{"compound": "Rb2SrCd2S4", "space_group": "C2/m", "method": "r2SCAN+rVV10 shifted to the HSE06 gap", "refractive index at long wavelengths": 2.07, "electronic permittivity": 4.30, "refractive index at 589 nm": 2.17, "birefringence at long wavelengths": 0.054, "birefringence at 589 nm": 0.059, "onset of direct absorption at 1 per μm [eV]": 2.89}
{"compound": "HgCdRe2O8", "space_group": "C2/m", "method": "r2SCAN+rVV10 shifted to the HSE06 gap", "refractive index at long wavelengths": 1.99, "electronic permittivity": 3.97, "refractive index at 589 nm": 2.06, "birefringence at long wavelengths": 0.020, "birefringence at 589 nm": 0.024, "Abbe number": 22}